formula, symmetry, functional, mean nearest-neighbour (NN) distance of rubidium for a coordination number of 2 [Å], mean nearest-neighbour (NN) distance of potassium for a coordination number of 2 [Å]
As₂In₂KORb, "Cm, #8", HSE, 3.160, 2.944